Q: What does PET-MAD-S 1.6 (machine-learned potential) give for PtCu$_6$ (R$\bar{3}$m) (remark: without LO-TO splitting)?
A: The top zone-centre optical mode is 230 cm^-1.

Q: What does r2SCAN+rVV10 give for Sr2MnS2F2 (P-4m2)?
A: The highest spin magnetic moment among all atomic sites is 4.238 Bohr magnetons.